Computed values

[HSE06 on r2SCAN geometries] amorphous In-Ga oxide (In:Ga = 3:1), In atom (neighbours O at 2.07, 2.09, 2.27 and 2.31 Å; H at 1.80 Å; nearest metal In at 3.09 Å; 1.8 Å from the defect) at interstitial H (charge -1; as H on metal; nearest metals In at 1.8 Å, In at 2.0 Å, Ga at 2.9 Å, In at 3.1 Å and In at 3.3 Å) (remark: such values missed their lab check, which had only other elements; a learned potential made the glass; usually not the lowest form at this charge): ¹¹⁵In quadrupole coupling C_Q (eQV_zz/h) = -284 MHz, electric field gradient asymmetry parameter = 0.73
[PBEsol on rescaled r2SCAN geometries] Cu (Fm-3m), (100) cleavage with Y replacing Cu atoms at the fracture plane, Y coverage 3.92 atoms nm⁻² or 1 per 4 primitive 1×1 cells, no net cell charge, cleavage through a 1.79 Å interlayer gap (remark: not checked against measurements): change in unrelaxed cleavage energy per Y atom with respect to the pristine crystal = -0.71 eV, critical stress σ_c for rigid cleavage, estimated at the r²SCAN peak-stress opening = 20.5 GPa, relative shift of the maximum traction from the pure-crystal value, estimated at the opening of maximum traction in r2SCAN = -17.9 %
[r2SCAN+rVV10 with HSE06 band edges] BiSbTe3 (P2/m), Al dopant on a Bi site, ordered compound, μ_i set to the pure elements (remark: an unsure finite-size correction; not checked against measurements): formation energy with the Fermi level at midgap = -0.25 eV, thermodynamically stable charge state at E_F = E_VBM + E_g/2 = 0.00 e
[r2SCAN ΔSCF on r2SCAN+rVV10 geometries] hydroxylated α-Al2O3 (0001) facet with bridge-bonded OH at a surface concentration of 15.3/nm², C atom (in a molecule with no bond to the surface; bonded to 3 H and C) of intact adsorbed BuNH2, at a coverage of 0.73/nm² (remark: not checked against measurements): core-level C 1s binding-energy shift (relative to C bonded to 3 H and C in gaseous BuNH2) = -0.83 eV, initial-state part of the C 1s shift (relative to C bonded to 3 H and C in gaseous BuNH2) = -0.01 eV, final-state (screening) part of the C 1s shift (relative to C bonded to 3 H and C in gaseous BuNH2) = -0.82 eV
[BEEF-vdW on rescaled rev-vdW-DF2 geometries] outward diffusion of P at the Rh(111) surface, 1.8 P atoms/nm², from its most stable site 2.15 to 4.3 Å deep to that on the surface (remark: not checked against measurements; the saddle leads to a state with a displaced host atom): effective barrier for the overall process, ZPE not included = 0.75 eV
[r²SCAN] Re at the Cu(111)/TiN(111) coincidence interface with Ti-terminated TiN, one impurity atom per 0.66 nm², near-coincidence match of 4:3 surface cells, in-plane rotation 30°, misfit accommodated by straining TiN -2.4% and -2.4% (remark: not checked against measurements; an idealized interface, with no sites tried inside the TiN): E_seg at the most favorable segregation site, relative to a substitutional site in bulk Cu (negative if bound) = -1.17 eV
[HSE06 on r2SCAN geometries] amorphous In-Ga-Zn oxide (In:Ga:Zn = 3:2:1), Ga atom (bonded to 5 O at 1.87 to 2.01 Å), defect-free, quenched sample 5 (remark: such values missed their lab check; a learned potential made the glass): C_Q(⁷¹Ga) = -11.6 MHz
[HSE06 on r2SCAN+rVV10 geometries] Lu-doped monoclinic ZrO2 (P21/c) with Lu on 6.25% of cation sites and charge-compensating vacancies on 1.56% of O sites, epitaxially strained to the (001) plane of the polar phase at 0% biaxial strain, in its own lowest-energy orientation, single Zr30Lu2O63 SQS (remark: not checked against measurements): energy above the polar Pca2_1 film = -47.4 meV per formula unit
[HSE06 on r2SCAN geometries] ZnO (P63mc), Na_Zn at an a-type edge threading dislocation, Burgers vector 1/3⟨11-20⟩, line along [0001], glide plane (1-100), core structure: 8 ring, one defect per 10.4 Å of line (remark: the same calculation in r2SCAN missed its lab check in Si): defect–dislocation interaction energy, attraction counted as positive, Fermi energy 0.21 eV above the valence band edge = 1.38 eV, defect–dislocation interaction energy, attraction counted as positive, Fermi energy 2.45 eV above the valence band edge = 0.93 eV
[PBEsol on r2SCAN geometries] NbAl3 (I4/mmm), vacancy-mediated Si diffusion, on the Al sublattice, in a pair with one Al vacancy (remark: not checked against measurements; activation energies built on it missed their lab check): activation energy for migration within the (001) plane = 1.06 eV, upper bound on the migration barrier for three-dimensional diffusion = 1.30 eV, maximum saddle-point energy of the dopant-moving jumps, with the lowest dopant–vacancy pair as zero = 1.05 eV
[r²SCAN] amorphous In-Ga oxide (In:Ga = 1:1), O atom (bonded to 1 In and 2 Ga at 1.85 to 2.19 Å), defect-free, quenched sample 5 (remark: such values missed their lab check; a learned potential made the glass): ¹⁷O quadrupolar coupling constant C_Q = 5.39 MHz, electric field gradient asymmetry parameter = 0.29
[optB88-vdW//rev-vdW-DF2] SiI3N(CH3)2 adsorbed on the (131) surface of C54-phase TiSi2 with mixed Si/Ti termination (lattice parameters a < b < c) (remark: the same calculation in rev-vdW-DF2 missed its lab check on binding energies; an adsorbed state has a lower form, perhaps behind a barrier; some starts fell apart, so it may be short-lived): ΔG_ads (harmonic approximation, 200 °C, 10 Pa) = -0.54 eV, ΔG_ads (harmonic approximation, 300 °C, 10 Pa) = -0.25 eV, ΔG_ads (harmonic approximation, 400 °C, 10 Pa) = 0.03 eV
[r²SCAN] B diffusion along the coincidence interface of Cu(111) with bcc Ta(110), domain matching at 14:10 surface unit cells, 10.2° twist, Ta carrying strains of 3.1% and -2.7% (remark: this method missed its lab check; an idealized interface): relative energy of substitutional B, referenced to the most stable B state there = 0.72 eV, energy of interstitial B above the most favourable B configuration there = 0.00 eV
[r²SCAN] MoSi2 (I4/mmm), Ga dopant on a Mo site (remark: not checked against measurements; may not be converged with the cell's size): solution energy of Ga relative to bulk Ga and bulk Mo = 4.84 eV
[r2SCAN on HSE06 geometries] HfSiO4 (I41/amd), vanadium dopant on a Hf site, charge 0, spin 1/2, about D2d symmetry, nucleus: O with 1 Si at 1.63 Å, 1 Hf at 2.11 Å and 1 V at 2.17 Å, 2.17 Å from the atom with the most spin, mean of 4 alike: ¹⁷O C_Q = 3.82 MHz, Voronoi spin population of the atom = -0.026 electrons
[HSE06 ΔSCF] amorphous Al2O3/amorphous InGaZnO4 heterostructure, O atom (bonded to 1 H at 0.97 Å and 2 In at 2.15 to 2.22 Å; bonded to the added H; 6.9 Å into the amorphous InGaZnO4 from the interface) at W on Ga's site with added H (charge +4; 6.7 Å into the amorphous InGaZnO4 from the interface) in a stack (remark: atoms' shifts narrowly missed their lab check; one small model of the interface; includes a wider rearrangement of the stack): O 1s CLS vs. mean BE inside defect-free a-InGaZnO4 = 2.13 eV
[RPBE on r2SCAN geometries] NbN (P-6m2), In migration by the vacancy mechanism, on Nb's site, paired with a vacancy of Nb (remark: not checked against measurements; activation energies built on it missed their lab check): activation energy for migration within the (001) plane = 2.95 eV, upper bound on the migration barrier for three-dimensional diffusion = 3.19 eV, maximum saddle-point energy of the dopant-moving jumps, with the lowest dopant–vacancy pair as zero = 1.29 eV
[RPBE on rescaled r2SCAN geometries] RuAl (Pm-3m), (110) cleavage with Si replacing Ru atoms at the fracture plane, areal density of Si 1.99 per nm² (1 every 4 planar primitive cells), neutral cell, cut across a 2.11 Å interlayer gap, mixed Ru/Al termination on each face (remark: not checked against measurements; may be of another magnetic state): segregation energy per Si atom from the bulk to the relaxed fracture surface (negative for an embrittler) = -1.31 eV, relative shift of the relaxed separation work from the pure-crystal value = -9.9 %, ideal work of separation to form two relaxed surfaces = 3.71 J/m^2
[r²SCAN] substitutional Sn at the Al site of the Σ5 (310)[001] symmetric tilt grain boundary in CsCl-type RhAl, one solute per 0.84 nm² of GB, occupying the Al site that is most compressed (remark: not checked against measurements): solute binding energy relative to a substitutional site in bulk RhAl, negative if bound = -0.43 eV
[LAK on r2SCAN geometries] In-Ga-Zn oxide (amorphous, 2:1:2 metal atomic ratio), In atom (neighbours O at 2.07, 2.08, 2.15, 2.20 and 2.21 Å; nearest metal Zn at 2.97 Å; 7.35 Å from the defect) at an O vacancy holding one H (charge 0; as H on metal; the missing O was bonded to 2 Ga and 1 Zn; nearest metals Ga at 1.7 Å, Zn at 1.9 Å, Ga at 2.3 Å, Zn at 3.0 Å and In at 3.4 Å) (remark: not checked against measurements; a learned potential made the glass; it may ionize in a larger cell; the isotropic part lacks core polarization; this form is never the stable one in HSE06): isotropic hyperfine parameter a for In-115 = 62.1 MHz, ¹¹⁵In hyperfine interaction along the principal axis of weakest coupling = 61.7 MHz, ¹¹⁵In hyperfine coupling tensor principal component (intermediate in magnitude) = 62.0 MHz, principal value of A(¹¹⁵In) with the largest magnitude = 62.6 MHz
[PBEsol on HSE06 geometries] α-GaN, Mn dopant on a Ga site next to a P dopant on a N site, charge 0, spin 2, about C3v symmetry, nucleus: Ga with 4 N at 1.93 to 1.98 Å, 2.86 Å from the atom with the most spin, mean of 3 alike: Voronoi spin population of the atom = 0.007 electrons
[r²SCAN] indium gallium oxide (amorphous, 1 In per 5 Ga), Ga atom (bonded to 4 O; 3.83 Å from the defect) at an O vacancy with one H 2.2 Å away (charge -1; as H on metal; the missing O was bonded to 3 Ga; the metals nearest to the vacant site are Ga at 1.5 Å, Ga at 1.6 Å, Ga at 2.2 Å, In at 3.2 Å and Ga at 3.4 Å) (remark: not checked against measurements; a learned potential made the glass; metals trap two of the electrons, and in HSE06 such forms are almost never as stable as charge +1; without the cell's charged background, about 0.2 eV higher per unit of positive charge; with the core hole its sign may differ): initial-state chemical shift of the Ga 1s binding energy from its mean in the defect-free film = 0.41 eV, defect-induced initial-state shift in the Ga 1s binding energy of the same atom = -0.17 eV
[detailed balance with unit sticking on rev-vdW-DF2] AlBr2Cl adsorbed on Al-terminated D023-ZrAl3(110) (remark: this method missed its lab check on binding energies): desorption rate constant at 200 °C, log10(k/s⁻¹) = -6.9, desorption rate constant at 300 °C, log10(k/s⁻¹) = -2.7, desorption rate constant at 400 °C, log10(k/s⁻¹) = 0.1
[r²SCAN] extra Au atom in organosilicate glass (SiCOH), CH2 bridge fraction 25%, q = +2, average of the lowest-energy sites of the cells (remark: this method missed its lab check; the glass is a bond-switching model; charge or spin leaves the guest in some cells): shortest interatomic distance from Au = 2.00 angstrom